{"formula": "hydroxylated α-Al2O3(0001) with 15.3 bridge-bonded OH per nm², in which 10.2 OH per nm² have been substituted by Cl", "case": "1.37 nm² cell", "xc": "RPBE//r²SCAN+rVV10", "remark": "a rebuilt layer, which a real surface needn't reach", "modification-induced vacuum level shift, measured against the potential deep inside the slab [eV]": 3.05}
{"formula": "H atom transfer from adsorbed CHCHCHCHCH to the Si-terminated NiSi2(111) surface, leaving CHCHCCHCH*", "xc": "optB88-vdW//rev-vdW-DF2", "remark": "the same calculation in rev-vdW-DF2 missed its lab check", "forward activation barrier from the adsorbed reactant [eV]": 1.09}